Simulation summary

Mo1 Se3 Te1 V1 [#156], on the lattice of TaMoSe3Te | HSE06+D3(BJ) | electronic density of states near the Fermi level (within about 0.2 eV): 0.100 states/eV per atom | spin polarisation near the Fermi level: 44.34 % | largest on-site spin moment: 1.290 Bohr magnetons
Be1 Cd1 Po2 [#31] | DFT (PBEsol) | ΔEf: -0.07 eV per atom
calcium indate [#227] | LAK (remark: doubtful: it includes the strain energy of another functional's geometry) | ΔEf: -2.37 eV per atom
tetradymite-type Bi2Te2Se, +3.6% shear strain between [11-20] and [1-100] | rVV10 | lowest optical-branch frequency at the BZ center (negative for an imaginary mode): 34.79 cm⁻¹